DFT results

| Compound | Symmetry | Functional | Formation energy [eV/atom] | experimental value |
|---|---|---|---|---|
| Pd₂Te₃ | #166 | optB86b-vdW | -0.3 | - |
| GdCoGa5 | P4/mmm | DFT-r2SCAN | -0.4 | - |
| Tb2Rh3Ga5 | Ibam | DFT-r2SCAN | -0.9 | - |
| NaAlSe₂ | #140 | DFT-r2SCAN | -1.2 | - |
| Fe₃NiP₂ | #26 | DFT-r2SCAN | -0.3 | - |
| Ca₄Sn₃O₁₀ | #64 | r2SCANh | -2.3 | - |
| MnFeB₃ | #63 | DFT-r2SCAN | -0.2 | - |
| MgAl2Se2S2 | R-3m | r2SCAN+rVV10 | -1.3 | - |
| ScNi₂Si₂ | #139 | DFT-r2SCAN | -0.8 | - |
| Mn₆Ni₁₆P₇ | #225 | DFT-r2SCAN | -0.5 | - |
| Bi₂Ge₃Se₆ | #160 | vdW-DF-cx | -0.3 | - |
| Ti₂NbMo₂ | #166 | revTPSS | -0.1 | - |
| stannite Cu₂BeSnSe₄ | #121 | DFT-r2SCAN | -0.5 | - |
| LiTlHPO₃ | #5 | HSE06+D3 | -1.7 | - |
| Na₃MoO₄ | #31 | r2SCAN+U+rVV10 | -1.9 | - |
| FeCoPd6 | P4/mmm | DFT-r2SCAN | -0.1 | - |
| rutile zinc fluoride | #136 | DFT-r2SCAN | -2.6 | formation enthalpy = -764.4 kJ/mol (298 K, fluorine bomb calorimetry) |
| ThS | Fm-3m | DFT-r2SCAN | -2.0 | formation enthalpy = -94.5 kcal/mol (single crystal, 298 K) |
| RbNaPbO₃ | #11 | r2SCAN+rVV10 | -1.4 | - |
| ScAsTe | #62 | DFT-r2SCAN | -1.1 | - |
| Fe5Co4Ge | C2/m | DFT-r2SCAN | -0.2 | - |
| layered hexagonal MgMoN₂ | - | r2SCANh | -1.1 | - |
| U₃Co₂Si₇ | #65 | DFT-r2SCAN | -0.5 | - |
| blödite (Na₂Mg(SO₄)₂·4H₂O) | - | r2SCAN+rVV10 | -1.6 | - |